HSE06 gives Cs2Ba2SrO4 (P3m1) a calculated least direct gap of 2.80 eV and a calculated band gap with spin-orbit coupling of 2.41 eV.
r2SCAN+rVV10 predicts that Cu2CdSiS4 (I-42m, no. 121) has a calculated band gap of 1.4 eV. As measured, Cu2CdSiS4 (orthorhombic, Pmn21) has a band gap of 2.45 eV.
r2SCAN predicts that Zr3C2Sb (P63/mmc, no. 194) has a volume of 16 Å³ per atom.
r2SCAN+rVV10 predicts that wurtzite BeSe (P63mc) has a mean electron effective mass of 0.39 electron masses.